First-principles data

W3Mo3B4 (space group Amm2) by r2SCAN meta-GGA -> mean imaginary dielectric constant ε₂ due to interband transitions at wavelengths of 800 to 2500 nm 58
Ti4C2AsSe (space group P-6m2) by r2SCAN meta-GGA -> mean imaginary dielectric constant ε₂ due to interband transitions at wavelengths of 800 to 2500 nm 31
Pd6ZnAl (space group P4/mmm) by r2SCAN meta-GGA -> mean imaginary dielectric constant ε₂ due to interband transitions at wavelengths of 800 to 2500 nm 33
SrMgCuSn2 (space group I-4m2) by r2SCAN meta-GGA -> mean imaginary dielectric constant ε₂ due to interband transitions at wavelengths of 800 to 2500 nm 13
La2Ni4SnAs3 (space group P-4m2) by r2SCAN meta-GGA -> mean imaginary dielectric constant ε₂ due to interband transitions at wavelengths of 800 to 2500 nm 25
RhCu5 (space group Cmmm) by r2SCAN meta-GGA -> mean imaginary dielectric constant ε₂ due to interband transitions at wavelengths of 800 to 2500 nm 40
BaIn2Ge (space group Cmcm) by r2SCAN meta-GGA -> mean imaginary dielectric constant ε₂ due to interband transitions at wavelengths of 800 to 2500 nm 26
YSc2P3 (space group P-3m1) by r2SCAN meta-GGA -> mean imaginary dielectric constant ε₂ due to interband transitions at wavelengths of 800 to 2500 nm 7.3
Ni2GaSi3 (space group C2221) by r2SCAN meta-GGA -> mean imaginary dielectric constant ε₂ due to interband transitions at wavelengths of 800 to 2500 nm 26
Hf2Rh4Pd2B (space group I4/mmm) by r2SCAN meta-GGA -> mean imaginary dielectric constant ε₂ due to interband transitions at wavelengths of 800 to 2500 nm 19
Mo2Rh5Pt5 (space group C2/m) by r2SCAN meta-GGA -> mean imaginary dielectric constant ε₂ due to interband transitions at wavelengths of 800 to 2500 nm 98
La2Cu4AlGe3 (space group P-4m2) by r2SCAN meta-GGA -> mean imaginary dielectric constant ε₂ due to interband transitions at wavelengths of 800 to 2500 nm 25
Sc6AsTe3S2 (space group C2/m) by r2SCAN meta-GGA -> mean imaginary dielectric constant ε₂ due to interband transitions at wavelengths of 800 to 2500 nm 15
W5RuPt4 (space group P4/mmm) by r2SCAN meta-GGA -> mean imaginary dielectric constant ε₂ due to interband transitions at wavelengths of 800 to 2500 nm 51
CuAu4Si (space group P4/mmm) by r2SCAN meta-GGA -> mean imaginary dielectric constant ε₂ due to interband transitions at wavelengths of 800 to 2500 nm 34
Sr2PdRhN2 (space group Pmmm) by r2SCAN meta-GGA -> mean imaginary dielectric constant ε₂ due to interband transitions at wavelengths of 800 to 2500 nm 8.0
La3NiIr (space group C2/m) by r2SCAN meta-GGA -> mean imaginary dielectric constant ε₂ due to interband transitions at wavelengths of 800 to 2500 nm 36
Sc6ZnBi2 (space group P-62m) by r2SCAN meta-GGA -> mean imaginary dielectric constant ε₂ due to interband transitions at wavelengths of 800 to 2500 nm 22
Rh2IrPt (space group P4/mmm) by r2SCAN meta-GGA -> mean imaginary dielectric constant ε₂ due to interband transitions at wavelengths of 800 to 2500 nm 96
FeNbN (space group P4/nmm) by r2SCAN meta-GGA -> mean imaginary dielectric constant ε₂ due to interband transitions at wavelengths of 800 to 2500 nm 23
V5GaSi2 (space group I4/mcm) by r2SCAN meta-GGA -> mean imaginary dielectric constant ε₂ due to interband transitions at wavelengths of 800 to 2500 nm 46
Y2Mg3Cu (space group R-3m) by r2SCAN meta-GGA -> mean imaginary dielectric constant ε₂ due to interband transitions at wavelengths of 800 to 2500 nm 49
Sc4GaN2S (space group P-6m2) by r2SCAN meta-GGA -> mean imaginary dielectric constant ε₂ due to interband transitions at wavelengths of 800 to 2500 nm 16
Ti3Mn2Fe (space group P4/mmm) by r2SCAN meta-GGA -> mean imaginary dielectric constant ε₂ due to interband transitions at wavelengths of 800 to 2500 nm 35
CaLaBi6 (space group P4/mmm) by r²SCAN+rVV10 -> mean imaginary dielectric constant ε₂ due to interband transitions at wavelengths of 800 to 2500 nm 43
Sc6PtAs2S3 (space group C2/m) by r2SCAN meta-GGA -> mean imaginary dielectric constant ε₂ due to interband transitions at wavelengths of 800 to 2500 nm 23
La2CuGa3 (space group Fmmm) by r2SCAN meta-GGA -> mean imaginary dielectric constant ε₂ due to interband transitions at wavelengths of 800 to 2500 nm 29
BaGa2Ge2 (space group Cmcm) by r2SCAN meta-GGA -> mean imaginary dielectric constant ε₂ due to interband transitions at wavelengths of 800 to 2500 nm 14
SrAu6Zn (space group P4/mmm) by r2SCAN meta-GGA -> mean imaginary dielectric constant ε₂ due to interband transitions at wavelengths of 800 to 2500 nm 41
Pr12Re5C15 (space group P-62m) by r2SCAN meta-GGA -> mean imaginary dielectric constant ε₂ due to interband transitions at wavelengths of 800 to 2500 nm 12
YHfNi2P2 (space group P63/mmc) by r2SCAN meta-GGA -> mean imaginary dielectric constant ε₂ due to interband transitions at wavelengths of 800 to 2500 nm 17
Sc5Ru4Ir (space group P4/mmm) by r2SCAN meta-GGA -> mean imaginary dielectric constant ε₂ due to interband transitions at wavelengths of 800 to 2500 nm 15